Computed values

formula	space group	functional	theoretical band gap [eV]
Al3SbP2	P-4m2, tetragonal	DFT-HSE06	1.3
Sr2AlO2N	Pnma, orthorhombic	DFT-HSE06	3.8